DFT results

ordered In0.75Al0.25As (P-43m), substitutional Er impurity at the In site, atomically ordered alloy; DFT-HSE06; nearest-neighbour Er–As distance, charge state 0 2.74 Å; Er dopant offset from the lattice site at q = 0 0.02 Å